Computed values

Calculations on monoclinic GeSi8C [Cm] with r²SCAN yield a DOS within ~0.4 eV of EF of 0.061 states/eV per atom.

With WC, we obtain for cubic MgLa7 [Fm-3m] a DOS within ~0.4 eV of EF of 1.331 states/eV per atom.

Calculations on aluminum at the tungsten position in delta-tungsten mononitride [P-6m2] (1 in 18) with r2SCAN+SOC yield a DOS within ~0.4 eV of EF of 0.471 states/eV per atom.

With HSE12s, we obtain for orthorhombic Sc4AsBi3 [Cmmm] a DOS within ~0.4 eV of EF of 0.140 states/eV per atom.

Calculations on monoclinic Mg4Cu2AuGe [C2/m] with DFT-LDA yield a DOS within ~0.4 eV of EF of 0.279 states/eV per atom.

With HSE, we obtain for a neutral Mg-on-Ga antisite in Mg2Co3Ga [R-3m] (24-atom cell) a DOS within ~0.4 eV of EF of 0.257 states/eV per atom, a spin polarization near EF of 15.91 %, a total spin moment ms of the cell of 22.24 μ_B and a maximum atom-resolved spin moment of 1.962 μ_B.

Calculations on a neutral silver monovacancy in tetragonal LaAgGa6 [P4/mmm] (32-atom cell) with r²SCAN yield a DOS within ~0.4 eV of EF of 0.278 states/eV per atom.

With r²SCAN, we obtain for U2Ir2In [P4/mbm] a DOS within ~0.4 eV of EF of 1.292 states/eV per atom, a spin polarization near EF of 48.11 % and a maximum atom-resolved spin moment of 1.801 μ_B.

Calculations on Ru substituting for Co (11-fold site) in Co3Ga4 [R-3m] (1 in 12) with DFT-LDA yield a DOS within ~0.4 eV of EF of 0.705 states/eV per atom.

Calculations on germanium at the aluminum position in tetragonal TaPt6Al [P4/mmm] (1 in 4) with r²SCAN yield a DOS within ~0.4 eV of EF of 0.344 states/eV per atom.

Calculations on monoclinic Ag4ZnCdAl2Te8 [C2] with HSE yield a DOS within ~0.4 eV of EF of 0.475 states/eV per atom.

With vdW-DF-cx, we obtain for a neutral sulfur monovacancy (next to 1 Ta and 2 Ti) in monoclinic TiSnTaS6 [Cm] (27-atom cell) a DOS within ~0.4 eV of EF of 0.379 states/eV per atom.

With GGA-PBEsol, we obtain for P substituting for Te in Pd6SnTe2 [P-62m] (1 in 6) a DOS within ~0.4 eV of EF of 0.436 states/eV per atom.

Calculations on orthorhombic Mn3Ir2Pt10Ga [Pmm2] (far pair) with mTASK yield a DOS within ~0.4 eV of EF of 0.631 states/eV per atom, a spin polarization near EF of 12.53 %, a total spin moment ms of the cell of 13.19 μ_B and a maximum atom-resolved spin moment of 4.318 μ_B.

With optB88-vdW, we obtain for hexagonal YNi2Al3 [P6/mmm] a DOS within ~0.4 eV of EF of 0.464 states/eV per atom.

Calculations on monoclinic NiGeP3 [Cc] with HSEsol yield a DOS within ~0.4 eV of EF of 0.254 states/eV per atom.

Calculations on palladium at the silicon position (9-fold site) in orthorhombic pentaniobium trisilicide [Fmmm] (1 in 12) with DFT-LDA yield a DOS within ~0.4 eV of EF of 0.437 states/eV per atom.

Calculations on Ca substituting for Mg in MgTa3B8 [P6/mmm] (1 in 4) with HSEsol yield a DOS within ~0.4 eV of EF of 0.193 states/eV per atom.

Calculations on palladium at the platinum position (next to 3 Al and 6 Hf) in hexagonal HfPtAl [P-62m] (1 in 9) with r²SCAN yield a DOS within ~0.4 eV of EF of 0.309 states/eV per atom.

Calculations on indium at the gold position (site 3 of 5) in tetragonal Au12Cu3Zn [P4/mmm] (8.33% In) with WC yield a DOS within ~0.4 eV of EF of 0.310 states/eV per atom.

With TPSS, we obtain for gold at the rhodium position (site 1 of 3) in tetragonal IrRh5Pt4 [P4/mmm] (20% Au) a DOS within ~0.4 eV of EF of 1.411 states/eV per atom.

Calculations on hafnium at the lanthanum position in orthorhombic LaTa2N4 [Cmcm] (1 in 6) with r²SCAN yield a DOS within ~0.4 eV of EF of 0.174 states/eV per atom.

Calculations on monoclinic Y3PSb2 [C2/m] with r²SCAN yield a DOS within ~0.4 eV of EF of 0.143 states/eV per atom.

Calculations on Br substituting for S in TiS [P-6m2] (1 in 18) with HSE yield a DOS within ~0.4 eV of EF of 0.185 states/eV per atom.

Calculations on orthorhombic NbCoTe2 [Cmce] with HISS yield a DOS within ~0.4 eV of EF of 0.427 states/eV per atom.

Calculations on titanium at the scandium position (12-fold site) in orthorhombic Sc3Rh [Pnma] (1 in 24) with HSE yield a DOS within ~0.4 eV of EF of 0.612 states/eV per atom.

Calculations on W2Mo2GeSi7 [P4mm] with HSE12s yield a DOS within ~0.4 eV of EF of 0.075 states/eV per atom.

With HSE12s, we obtain for titanium at the zirconium position (site 1 of 3) in trigonal HfZr3Sn2N2 [P3m1] (1 in 12) (remark: doubtful) a DOS within ~0.4 eV of EF of 0.421 states/eV per atom.

With HSE12, we obtain for a neutral O interstitial in InAl5N4P2 [Cm] (36-atom cell) a DOS within ~0.4 eV of EF of 0.060 states/eV per atom.

Calculations on carbon at the phosphorus position in monoclinic Sr4PSe2 [P2_1/m] (1 in 4) with GGA-PBEsol yield a DOS within ~0.4 eV of EF of 0.419 states/eV per atom.

Calculations on zinc at the indium position in trigonal Sc3PtAu2In3 [P31m] (1 in 9) with HSE yield a DOS within ~0.4 eV of EF of 0.381 states/eV per atom.

With HSE, we obtain for NiCoAl5 [P4/mmm] a DOS within ~0.4 eV of EF of 0.207 states/eV per atom.